DFT results

DFT-PBE run on Ho3Fe6Ni2Ga (P63/mmc, hexagonal) finished: volume = 15 Å^3/atom
PBE+U run on CaFeV3O8 (Cmc21, orthorhombic) finished: volume = 12 Å^3/atom
DFT-PBE run on Ga3AlSb4 (Amm2), +2% uniaxial strain along [010], other dimensions held finished: calculated band gap = 0.0 eV
DFT-r2SCAN run on Zr2N (P42/mnm) finished: density of states within about 0.2 eV of the Fermi energy = 0.428 states/eV per atom
rSCAN run on YAl3O6 (Pm, monoclinic) (remark: doubtful: it includes the strain energy of another functional's geometry) finished: E_f = -3.4 eV per atom
PBE+D3(BJ) run on HfPtS4 (P2/m, monoclinic), ε_[100] = -1%, uniaxial finished: energy difference ΔE with respect to the unstrained lattice = 0.300 meV per atom, uniaxial stress (tension positive) = -0.396 GPa
PBE+D3(BJ) run on SbGaAs2 (P3m1, trigonal) finished: volume = 28 Å^3/atom
DFT-PBEsol run on Cu4Mn4PAs3 (Amm2, orthorhombic) (remark: not the ground state; doubtful) finished: a = 3.489 Å, cell length b = 7.064 Å, distance from arsenic to the closest atom in its first coordination shell = 2.345 Å, distance from As to its farthest first-shell neighbor = 2.673 Å